| formula | symmetry | system | theory | remark | calculated electronic band gap [eV] |
|---|---|---|---|---|---|
| RbSmO2 | R-3m, no. 166 | under uniaxial strain of +0.75% in the [0001] direction | HSE06 | - | 0.00 |
| Mn3Fe3Pt2Ni2 | P4mm, no. 99 | - | GAM | - | 0.00 |
| MgPt2Al | P4/mmm, no. 123 | under uniaxial strain of +0.5% in the [001] direction | HSE06 | - | 0.00 |
| Ti6Ga2O | Fm-3m, no. 225 | - | rSCAN | doubtful: the gap is so narrow that the bands may be crossed or inverted | 0.12 |